First-principles data

Q: What does LDA give for MgPtPd2 (P4/mmm)?
A: The volume is 14.5 Å³ per atom.

Task: estimate the HSE12s result for tetragonal RaAuSF (P4/nmm, #129).
Answer: volume 22.1 Å³ per atom

Q: What does HSE06 give for trigonal Mg$_{2}$CdZnS$_{4}$ (P3m1, #156)?
A: The calculated smallest direct gap is 3.115 eV.

Task: estimate the PET-OMAD-S (machine-learned potential) result for orthorhombic ZrNi$_{5}$ (Cmmm, #65) (uniaxially strained by +1.6% along [010], zero transverse strain) (remark: without LO-TO splitting).
Answer: highest zone-center phonon 256 cm⁻¹